DFT results

| compound | symmetry | case | functional | remark | result |
|---|---|---|---|---|---|
| Cl–V pair (neutral atoms, isolated) | - | collision: head-on, energy: CM frame, electronic state: lowest found | scalar-relativistic PBE0 | not checked against measurements | distance of closest approach (at 1 eV) 1.627 Å; distance of closest approach (at 3 eV) 1.561 Å; distance of closest approach (at 10 eV) 1.409 Å; distance of closest approach (at 30 eV) 1.195 Å; distance of closest approach (at 100 eV) 0.921 Å; distance of closest approach (at 300 eV) 0.703 Å |
| AuLi3 | Fm-3m | structure optimized with r2SCAN | r2SCAN meta-GGA | the lattice has imaginary phonons at 295 K in one or more functionals | mean Fermi velocity 9.37 ×10⁵ m/s |
| bare Ru(0001) | - | one impact of a neutral 25 eV Ar atom, incident along the normal, aimed at a point 0.1 Å from the highest Ru atom, on a line that passes 0.10 Å from Ru at the top and 1.48 Å from Ru 2.0 Å below the top, slab at 0 K, at the moment of the greatest force on the projectile | RPBE on r2SCAN geometries | not checked against measurements; one trajectory, not a mean | potential energy (relative to the slab at rest and the projectile far away) 19.59 eV |
| water-solvated [Sr(C4H4O6)(H2O)7] complex | - | capped square antiprismatic, singlet, ligand bound by 2 carboxyl O, protonated at alcohol O ×2; ligand, in any protonation state: L-tartrate | ωB97M-V/SMD//B3LYP-D4 with no outer waters | - | lowest Wiberg bond order from Sr to the ligand's carboxyl O 0.05; highest Wiberg bond order from Sr to the ligand's carboxyl O 0.06; lowest Wiberg bond order from Sr to water 0.04; highest Wiberg bond order from Sr to water 0.05 |
| +2 charge state of the peroxide created when holes self-trap in amorphous 2:3:1 In-Ga-Zn oxide | - | on atoms within a few Å of an O site at the top of the valence band, originally bonded to Ga at 1.89 Å, Zn at 2.12 Å, In at 2.24 Å, In at 2.33 Å, Fermi level at the conduction band minimum, against the perfect film | HSE06 (relaxed in HSE06) | a learned potential made the glass; not checked against measurements, and a related check on crystals missed; one site in one model | formation energy (charge +2) 4.18 eV |
| baddeleyite (zirconium(IV) oxide) | - | F–H defect pair (F_i–H_i), charge +1, spin 1/2, about C1 symmetry, nucleus: Zr with 7 O at 2.07 to 2.24 Å, 2.19 Å from the atom with the most spin | DD-PBE0 on HSE06 geometries | the isotropic part is numerically unsure by about 3 MHz; the isotropic part lacks core polarization | isotropic ⁹¹Zr hyperfine coupling a 9.78 MHz |
| amorphous Ga2O3 | - | Ga atom (bonded to 5 O; 3.95 Å from the defect) at an O vacancy holding one H (charge +1; as H on metal; the missing O was bonded to 3 Ga; nearest metals Ga at 1.8 Å, Ga at 1.9 Å, Ga at 2.4 Å, Ga at 3.3 Å and Ga at 3.6 Å) | LAK on r2SCAN geometries | such values missed their lab check; a learned potential made the glass; the sign means little, as η is near 1 | quadrupole coupling C_Q of ⁷¹Ga -10.7 MHz |
| clean (110) surface of tungsten | - | reaction HfCp(OMe)3 → HfC8H12O3* + H* + H* (in which further bonds part too; HfCp(OMe)3 = (cyclopentadienyl)trimethoxohafnium), simulation cell cross-section 1.13 nm² | rev-vdW-DF2//r2SCAN+rVV10 | r2SCAN+rVV10 missed its lab check on barriers | activation barrier (from the adsorbed state) 0.63 eV; transition-state energy (relative to the separated reactants) -2.67 eV |
| polar orthorhombic hafnium(IV) oxide | Pca21 | interstitial Cr atom (Cr_i), in the energetically most favorable arrangement on its migration route | DFT (PBEsol) | the supercell may bias an open shell's anisotropy; not checked against measurements | lowest principal value of the elastic dipole (positive if it expands the crystal) (charge +3, Fermi level at the valence band top) 14.1 eV; middle principal value of the elastic dipole (positive if it expands the crystal) (charge +3, Fermi level at the valence band top) 18.0 eV; highest principal value of the elastic dipole (positive if it expands the crystal) (charge +3, Fermi level at the valence band top) 37.6 eV |
| Si0.5Ge0.5(100)-(2×1):H (1 H per dimer atom) | - | reaction Ge-H* + HfCl4 → Ge-HfCl3* + HCl, simulation cell cross-section 1.22 nm² | rev-vdW-DF2//r2SCAN+rVV10 | r2SCAN+rVV10 missed its lab check on barriers; one random arrangement of the alloy | activation barrier (from the adsorbed state) 1.37 eV; transition-state energy (relative to the separated reactants) 0.93 eV |
| amorphous In-Ga oxide (In:Ga = 1:2) | - | O atom (bonded to 1 In and 2 Ga at 1.84 to 2.04 Å), defect-free, quenched sample 1 | HSE06 on r2SCAN geometries | such values missed their lab check; a learned potential made the glass | quadrupole coupling C_Q of ¹⁷O 4.87 MHz |
| aqueous half-reaction [Pt(OH)3(H2O)3]⁺ + 2 H⁺ + 2 e⁻ ⇌ [Pt(OH)(H2O)3]⁺ + 2 H2O | - | - | LC-ωPBE-D3(BJ)/SMD//B3LYP-D4 with no outer waters | the same calculation in ωB97M-V/SMD missed its lab check; the method's mean absolute error on like measurements is 0.44 V | standard reduction potential vs SHE 1.07 V |
| rutile-type TiO2–ZrO2 superlattice with (110) interfaces | - | P-1 phase, 2/1 cation-layer periodicity, no external stress, ideal rutile frame with a ≤ b | DFT-LDA | not checked against measurements; the rutile cell can't hold a distortion that may lower it | lattice constant a 4.658 Å; lattice constant b 4.673 Å; lattice constant c 3.047 Å; volume per formula unit 33.15 Å³; largest deviation of a cell angle from 90° 1.4 degrees |
| gas-phase ion-pair formation e⁻ + Cr(acac)3 → Cr(acac)2⁺ + acac⁻ + e⁻ | - | acac: acetylacetonato | r2SCAN-D4//ωB97X-D3(BJ) | not checked against measurements | thermochemical threshold energy at 0 K 7.06 eV |
| (0001)-oriented β-Si3N4 with 6.0 NH2 and 6.0 NH surface species per nm² | - | loss peak (mostly the wag of NH2 bonded to two Si) in the infrared difference spectrum (after less before, reacting groups only, field normal to the surface, 20 cm-1 line width) of the step N-MoF5* + NH3 → N-MoF4(NH2)* + HF (earlier: MoF6 binds at N-H and loses F as HF; one surface proton had also moved), supercell cross-section 1.5 nm² | r2SCAN+rVV10 | such values missed their lab check in r2SCAN+rVV10; the product may have lower forms | harmonic wavenumber 1259 cm-1 |
| O vacancy in a stack of amorphous HfO2 and amorphous SiO2 between TiN(001) electrodes with 1.7 more O per nm² | - | 4.1 Å from the electrode's outer plane at interface 2 (with the amorphous SiO2), in the amorphous SiO2, at a site bonded to 2 Si, 8.6×10¹³ per cm² | r2SCAN meta-GGA | one site in one model; only its sign was checked against measurements | shift of the electron barrier (positive if the effective work function rises) 0.10 eV |
| EtCpH* on Mo(110) | - | EtCpH: 1-ethylcyclopentadiene | detailed balance with unit sticking on rev-vdW-DF2 | this method missed its lab check on binding energies | log10 of the desorption rate constant in s⁻¹ (200 °C) -9.0; log10 of the desorption rate constant in s⁻¹ (300 °C) -4.1; log10 of the desorption rate constant in s⁻¹ (400 °C) -0.7 |
| pristine (100) surface of TiN | - | reaction Ru(EtCp)(dmpd) → Ru(EtCp)* + dmpd* (Ru(EtCp)(dmpd) = (2,4-dimethylpentadienyl)(ethylcyclopentadienyl)ruthenium) at a full inhibitor layer of butylphosphonic acid (bound by BuPO3H2 → PC4H10O3* + ½ H2; 5.6 per nm²), 1.78 nm² slab cell, gas phase at 10 Pa | transition-state theory on rev-vdW-DF2//r2SCAN+rVV10 | not checked against measurements; a structure isn't fully relaxed; a surface atom is drawn up, over an unknown barrier; from a constrained structure, not a true saddle; its electronic state is in doubt; the final products' energy is unknown; with estimated vibrations | log10 of the net rate per site in s⁻¹, ignoring competing reactions (150 °C) -131.3; log10 of the net rate per site in s⁻¹, ignoring competing reactions (250 °C) -106.5; log10 of the net rate per site in s⁻¹, ignoring competing reactions (350 °C) -89.6 |
| SiClI2 adsorbed on Co/Si-terminated CoSi2(110) | - | - | RPBE//rev-vdW-DF2 | the same calculation in rev-vdW-DF2 missed its lab check; some starts fell apart, so it may be short-lived | formation energy (against HCl(g), SiH4(g), HI(g) and H2(g)) -2.52 eV |
| gaseous Ni(dmap)⁻ | - | anion of: (1-dimethylamino-2-propoxo)nickel | ωB97M-V//ωB97X-D3(BJ) | a ground state's spin is unsure | ground-state spin multiplicity 3 |
| the gas-phase dissociation HfCl4(SMe2)⁻ → HfCl3(SMe2) + Cl⁻ | - | - | ωB97M-V//ωB97X-D3(BJ) | not checked against measurements | dissociation energy at 0 K 2.42 eV |
| Ir self-diffusion in bulk Ir | - | - | DFT (PBEsol) | the same calculation in r2SCAN missed its lab check | formation energy of the Ir vacancy 1.91 eV; formation energy of the Ir self-interstitial 9.79 eV |
| gaseous PdI | - | name: palladium monoiodide | binary-encounter-Bethe (BEB) theory on Hartree-Fock orbitals with an ωB97M-V threshold | not checked against measurements; its ionization threshold is unsure; Hartree-Fock's electronic state may differ from DFT's | electron-impact ionization rate coefficient (Maxwellian electrons, kT = 2 eV) 9.8e-16 m³/s; electron-impact ionization rate coefficient (Maxwellian electrons, kT = 3 eV) 5.8e-15 m³/s; electron-impact ionization rate coefficient (Maxwellian electrons, kT = 5 eV) 2.8e-14 m³/s; electron-impact ionization rate coefficient (Maxwellian electrons, kT = 10 eV) 1.1e-13 m³/s |
| amorphous gallium-zinc oxide (5:1 Ga:Zn) | - | Ga atom (bonded to 4 O at 1.84 to 1.87 Å) (the lower in coupling of 2 such), defect-free, melt-quenched sample 2 | r2SCAN meta-GGA | such values missed their lab check; a learned potential made the glass; the sign means little, as η is near 1 | quadrupole coupling C_Q of ⁷¹Ga 11.1 MHz; field-gradient asymmetry η 0.99 |